Computed values

According to B3LYP-D4/C-PCM, the second transition state in the aqueous cleavage of the Si-O bond of Si(OH)3-OH by H2PO4⁻ (3 further explicit waters, etchant at 1 mol/L, associative path; at this point: 2 H transfers) has an interatomic distance r(Si-O) for the bond to the departing group of 1.691 Å and an absolute value of the imaginary frequency of 568 cm^-1.
At the B3LYP-D4/C-PCM level, the third transition state in the aqueous cleavage of the Si-O bond of SiF3-OAl(OH)2(H2O) (a cluster model of a silicate of Al) by HF2⁻ (3 further explicit waters, etchant at 1 mol/L, associative path; at this point: Si-F forms and 2 H transfers) shows an interatomic distance r(Si-O) for the bond to the departing group of 1.725 Å, an absolute value of the imaginary frequency of 55 cm^-1, a length of the partially formed Si-F bond of 2.782 Å and an angle θ between the incipient bond and the bond to the leaving group (LG) of 76 degrees.
According to B3LYP-D4/C-PCM, the third transition state in the aqueous cleavage of the Si-O bond of Si(OH)3-OPO(OH)2 (a cluster model of phosphosilicate glass) by H2F3⁻ (3 further explicit waters, etchant at 1 mol/L, associative path; at this point: Si-O breaks and H transfer) has an interatomic distance r(Si-O) for the bond to the departing group of 2.714 Å and an absolute value of the imaginary frequency of 45 cm^-1.
According to B3LYP-D4/C-PCM, the Si(OSiH₃)(OH)₂-OSiH₃ cluster model of SiO₂ at the first transition state of silicon–oxygen bond scission by OH⁻ in water (2 further explicit waters, etchant at 1 mol/L, associative path; at this point: Si-O forms and H transfer) has an interatomic distance r(Si-O) for the bond to the departing group of 1.673 Å, an absolute value of the imaginary frequency of 192 cm^-1, a length of the partially formed Si-O bond of 2.377 Å and an angle θ between the incipient bond and the bond to the leaving group (LG) of 175 degrees.